{"formula": "La2Ni4AuGe3", "sg": "P-4m2", "xc": "DFT-r2SCAN", "mean Bader basin volume (La) [Å³]": 20.6, "mean Bader basin volume (Ni) [Å³]": 14.5, "mean Bader basin volume (Au) [Å³]": 21.1, "mean Bader basin volume (Ge) [Å³]": 18.3}
{"formula": "RuB", "sg": "Immm", "xc": "DFT-r2SCAN", "elastic constant (C11) [GPa]": 452, "elastic constant (C12) [GPa]": 178, "elastic constant (C13) [GPa]": 143, "elastic constant (C22) [GPa]": 634, "elastic constant (C23) [GPa]": 194, "elastic constant (C33) [GPa]": 690}
{"formula": "Ca2Cu3ZnAs4", "sg": "P-4m2", "xc": "DFT-r2SCAN", "electrons per atom (filled shells, As 4p)": 4.3, "band centre from the Fermi level (filled shells, As 4p) [eV]": -3.85}
{"formula": "Sc4IrPt2", "sg": "R-3m", "xc": "DFT-r2SCAN", "mean Bader basin volume (Sc) [Å³]": 11.1, "mean Bader basin volume (Ir) [Å³]": 24.8, "mean Bader basin volume (Pt) [Å³]": 32.6}
{"formula": "Sr2Pb2CuFeO6", "sg": "Pnc2", "xc": "r2SCAN+U", "bulk over shear modulus": 2.40, "longitudinal sound speed [km/s]": 4.26, "transverse sound speed [km/s]": 2.21, "mean sound speed [km/s]": 2.47, "Debye temperature [K]": 295, "minimum lattice thermal conductivity [W/(m K)]": 0.77}
{"formula": "Na2BO2(OH)", "sg": "Pnma", "xc": "DFT-r2SCAN", "electron density of states mass [m_e]": 0.52, "effective density of conduction states at 300 K [per cm³]": 9.5e+18, "distance to the next conduction band [eV]": 1.06, "hole mass [m_e]": 3.6, "hole density of states mass [m_e]": 6.9, "effective density of valence states at 300 K [per cm³]": 4.5e+20}
{"formula": "BaIn2Te4", "sg": "P4/nbm", "xc": "r2SCAN+rVV10", "field gradient Vzz (Ba) [×10²¹ V/m²]": 2.48, "field gradient's asymmetry (Ba)": 0.00, "quadrupole coupling size (Ba) [MHz]": 14.2, "highest NQR line (Ba) [MHz]": 7.08, "field gradient Vzz (Te) [×10²¹ V/m²]": -36.6, "field gradient's asymmetry (Te)": 0.23}
{"formula": "CsRb2YI6", "sg": "R3", "xc": "r2SCAN+rVV10", "nearest neighbours (Y–I) [Å]": 3.04, "nearest neighbours (Rb–I) [Å]": 3.58, "nearest neighbours (Cs–I) [Å]": 3.66}
{"formula": "La2FeAl3", "sg": "P63/mmc", "xc": "DFT-r2SCAN", "field gradient Vzz (La) [×10²¹ V/m²]": 13.0, "field gradient's asymmetry (La)": 0.01, "quadrupole coupling size (La) [MHz]": 65.0, "highest NQR line (La) [MHz]": 13.9, "field gradient Vzz (Fe) [×10²¹ V/m²]": -3.73, "field gradient's asymmetry (Fe)": 0.07}
{"formula": "K3AmSb2O6", "sg": "P-3m1", "xc": "DFT-r2SCAN", "electron effective mass [electron masses]": 2.00}
{"formula": "ThOs2B2", "sg": "Fddd", "xc": "DFT-r2SCAN", "plasma frequency [eV]": 3.39, "rms Fermi velocity [×10⁵ m/s]": 5.00, "resistivity times mean free path [×10⁻¹⁶ Ω m²]": 22.4, "lowest plasma frequency [eV]": 2.90, "highest plasma frequency [eV]": 4.18, "resistivity times mean free path along best axis [×10⁻¹⁶ Ω m²]": 15.2}
{"formula": "AgPoF6", "sg": "Fm-3m", "xc": "DFT-r2SCAN", "field gradient Vzz (Ag) [×10²¹ V/m²]": 0.00, "field gradient Vzz (Po) [×10²¹ V/m²]": 0.00, "field gradient Vzz (F) [×10²¹ V/m²]": 15.8, "field gradient's asymmetry (F)": 0.00}